Simulation summary

formula	theory	energy at the lower step edge relative to the terrace [eV]
Au/Al(100), single adatom at a close-packed step	RPBE	-0.116
single In adatom at a type-A step edge (square microfacet) of Rh(111)	RPBE	-0.725